crystal; symmetry; system; method; result; experiment
Cd5S4Te; R3m; -; MACE-MPA-0 (machine-learned potential); volume 28.2 Å³/atom; -
rhombohedral germanium(II) telluride; -; (11-20)-oriented surface, slab thickness = 8.4 Å; HSE06@PBE; electron affinity 3.84 eV; GeTe (R3m): electron affinity = 4.2 eV (2e+20 carriers per cm³, from Al-Al2O3-GeTe junction, tunnelling)
alpha-zirconium monosilicide; -; (100)-oriented surface, slab thickness = 13.9 Å; GGA-PBE; work function 2.64 eV; -
CoNiSi4; Pmmn; (100)-oriented surface, slab thickness = 3.8 Å; DFT-LDA; work function 4.69 eV; -
In3Se2S; Cm; -; SevenNet-0+D3(BJ) (machine-learned potential); volume 28.5 Å³/atom; -
HfZrS4; Pc; -; r2SCAN meta-GGA; "mean electronic relative permittivity 10.36; long-wavelength refractive index (mean over directions) 3.219"; -
B2 NiAl; Pm-3m; -; GGA-PBE; "density of states within about 0.2 eV of the Fermi level 0.413 states/eV per atom; mean Fermi velocity 7.012 10⁵ m/s"; -
BrN3SnTi2; P4/mmm; neutral V_{N} defect (6-fold site), supercell size: 28 atoms; GGA-PBE; density of states within about 0.4 eV of the Fermi level 0.475 states/eV per atom; -